Computed values

When an O dangling bond (backed by three Hf) near the interface of amorphous HfO2 on monolayer WS2 (depth in a-HfO2 = 1.9 Å, relative to interface 1) is calculated with r2SCAN+rVV10 (remark: one site in one model; shallow levels aren't counted), the stable charge across the gap of monolayer WS2 is -1 e.